reaction 2 MoOCl4(g) + 7 SiH2I2(g) → MoSi2(s) + MoO2Cl2(g) + 3/2 SiCl4(g) + 7/2 SiI4(g) + 7 H2(g) | rev-vdW-DF2 (remark: this method missed its lab check, putting depositions too far uphill) | electronic energy of reaction: -5.44 eV | ΔG_rxn (200 °C, each gas at 1 bar): -6.95 eV | ΔG_rxn (300 °C, each gas at 1 bar): -7.22 eV | ΔG_rxn (400 °C, each gas at 1 bar): -7.50 eV
the reaction IrF6(g) + 3/2 SiHCl3(g) + 3/2 H2(g) → Ir(s) + 3/2 SiF4(g) + 9/2 HCl(g) | optB88-vdW//rev-vdW-DF2 (remark: this method missed its lab check, putting depositions too far uphill) | electronic energy of reaction: -9.88 eV | ΔG_rxn (200 °C, each gas at 1 bar): -11.18 eV | ΔG_rxn (300 °C, each gas at 1 bar): -11.44 eV | ΔG_rxn (400 °C, each gas at 1 bar): -11.71 eV
reaction Ni(tmeda)Cl2(g) + [Al(CH3)3]2(g) → Ni(s) + 2 Al(CH3)2Cl(g) + tmeda(g) + C2H2(g) + 2 H2(g), tmeda: tetramethylethylenediamine | RPBE//rev-vdW-DF2 (remark: this method missed its lab check, putting depositions too far uphill) | electronic energy of reaction: 1.60 eV | ΔG_rxn (200 °C, each gas at 1 bar): -1.93 eV | ΔG_rxn (300 °C, each gas at 1 bar): -2.55 eV | ΔG_rxn (400 °C, each gas at 1 bar): -3.17 eV
reaction 2 NiCp2(g) + SiCl4(g) + 4 H2(g) → Ni2Si(s) + 4 CpH(g) + 4 HCl(g) | rev-vdW-DF2 (remark: this method missed its lab check, putting depositions too far uphill) | electronic energy of reaction: -0.49 eV | ΔG_rxn (200 °C, each gas at 1 bar): -1.27 eV | ΔG_rxn (300 °C, each gas at 1 bar): -1.49 eV | ΔG_rxn (400 °C, each gas at 1 bar): -1.69 eV
reaction Ru(cymene)(tmm)(g) + 38 O3(g) → Ru(s) + 14 CO2(g) + 38 O2(g) + 10 H2O(g), cymene: p-cymene, tmm: trimethylenemethane | r2SCAN+rVV10//rev-vdW-DF2 (remark: this method missed its lab check, putting depositions too far uphill) | electronic energy of reaction: -146.51 eV | ΔG_rxn (200 °C, each gas at 1 bar): -161.83 eV | ΔG_rxn (300 °C, each gas at 1 bar): -165.15 eV | ΔG_rxn (400 °C, each gas at 1 bar): -168.39 eV
reaction MoO2(acac)2(g) + 1/4 O2(g) → Mo(s) + 7/2 CH3CHO(g) + 3 CO(g), acac: acetylacetonate | rev-vdW-DF2 (remark: this method missed its lab check, putting depositions too far uphill) | electronic energy of reaction: 5.69 eV | ΔG_rxn (200 °C, each gas at 1 bar): 1.04 eV | ΔG_rxn (300 °C, each gas at 1 bar): 0.16 eV | ΔG_rxn (400 °C, each gas at 1 bar): -0.70 eV
the reaction CoH(PF3)4(g) + SiH3N(CH3)2(g) → CoSi(s) + 4 PF3(g) + CH3NCH2(g) + 5/2 H2(g) | optB88-vdW//rev-vdW-DF2 (remark: this method missed its lab check, putting depositions too far uphill) | electronic energy of reaction: 2.36 eV | ΔG_rxn (200 °C, each gas at 1 bar): -1.90 eV | ΔG_rxn (300 °C, each gas at 1 bar): -2.68 eV | ΔG_rxn (400 °C, each gas at 1 bar): -3.46 eV
reaction Co(CH2CHCH2)(CO)3(g) + 2 SiH3N(CH3)2(g) → CoSi2(s) + CH3CHCH2(g) + 2 HN(CH3)2(g) + 3 CO(g) + 3/2 H2(g) | optB88-vdW//rev-vdW-DF2 (remark: this method missed its lab check, putting depositions too far uphill) | electronic energy of reaction: 1.10 eV | ΔG_rxn (200 °C, each gas at 1 bar): -1.74 eV | ΔG_rxn (300 °C, each gas at 1 bar): -2.32 eV | ΔG_rxn (400 °C, each gas at 1 bar): -2.89 eV
reaction Ni(iPr-amd)2(g) + 2 SiH3N(CH3)2(g) → NiSi2(s) + 2 CH3CH(CH3)NC(CH3)NC(CH3)CH3(g) + 2 CH3NCH2(g) + 5 H2(g), iPr-amd: N,N'-diisopropylacetamidinate | RPBE//rev-vdW-DF2 (remark: this method missed its lab check, putting depositions too far uphill) | electronic energy of reaction: 1.51 eV | ΔG_rxn (200 °C, each gas at 1 bar): -3.25 eV | ΔG_rxn (300 °C, each gas at 1 bar): -4.07 eV | ΔG_rxn (400 °C, each gas at 1 bar): -4.90 eV
reaction 1/2 [RhCl(PF3)2]2(g) → Rh(s) + 2 PF3(g) + Cl(g) | RPBE//rev-vdW-DF2 (remark: this method missed its lab check, putting depositions too far uphill) | electronic energy of reaction: 3.11 eV | ΔG_rxn (200 °C, each gas at 1 bar): 1.22 eV | ΔG_rxn (300 °C, each gas at 1 bar): 0.86 eV | ΔG_rxn (400 °C, each gas at 1 bar): 0.50 eV
reaction Ta((CH3)3CN)(N(CH3)2)3(g) + 3 [Al(CH3)2Cl]2(g) → Al3Ta(s) + 3 Al(CH3)Cl2(g) + CH3C(CH2)CH3(g) + 3 CH3NCH2(g) + 3/2 C2H4(g) + HCN(g) + 2 H2(g) + 5 CH4(g) | rev-vdW-DF2 (remark: this method missed its lab check, putting depositions too far uphill) | electronic energy of reaction: 8.72 eV | ΔG_rxn (200 °C, each gas at 1 bar): -0.28 eV | ΔG_rxn (300 °C, each gas at 1 bar): -1.95 eV | ΔG_rxn (400 °C, each gas at 1 bar): -3.60 eV
reaction 1/2 RuSi(s) + SiHCl3(g) → 1/4 Ru2Si3(s) + 3/4 SiCl4(g) + 1/2 H2(g) | optB88-vdW//rev-vdW-DF2 (remark: not checked against measurements) | electronic energy of reaction: -0.15 eV | ΔG_rxn (200 °C, each gas at 1 bar): -0.21 eV | ΔG_rxn (300 °C, each gas at 1 bar): -0.22 eV | ΔG_rxn (400 °C, each gas at 1 bar): -0.23 eV